rev-vdW-DF2 gives CH3CH2OH adsorbed on the MeCp-precovered Ir(111) surface (1.9 MeCp/nm²) (slab cell with a surface area of 1.61 nm²) a r_max(C–H), adsorbate-internal bonds of 1.11 Å, a d(C–C) in the adsorbate of 1.51 Å, a C–O bond length in the adsorbate of 1.45 Å and an O–H bond length in the adsorbate of 0.99 Å.

rev-vdW-DF2 predicts that CH3CHCH2 on Al/Rh-terminated RhAl(110) with 5.9 preadsorbed Al(CH3) per nm² (slab cell with a surface area of 1.01 nm²) has a r_max(C–H), adsorbate-internal bonds of 1.10 Å and a longest C-C bond length in the adsorbate of 1.50 Å.